First-principles data

Q: What does transition-state theory on optB88-vdW//r2SCAN+rVV10 (no better than guessing on published processes) give for the initial uptake of bis(ethylcyclopentadienyl)ruthenium after the inhibitor aniline (100 Pa; a full layer wherever it stays) on bare Ru(0001) versus amorphous Si2N2O with 1.7 NH2, 3.4 OH and 3.4 NH per nm² (precursor at 10 Pa) (remark: r2SCAN+rVV10 missed its lab check on sticking probabilities; first steps on ideal surfaces, not a film's selectivity; one patch of a glass that a learned potential made; the slab has a lower form; this approach missed its lab check on selectivity; uptake on Ru(0001) may be too high; uptake on Si2N2O may be too high)?
A: The log10 of the uptake rate on Ru(0001) over that on Si2N2O (150 °C) is 20.8, the log10 of the uptake rate on Ru(0001) over that on Si2N2O (250 °C) is 16.7 and the log10 of the uptake rate on Ru(0001) over that on Si2N2O (350 °C) is 13.9.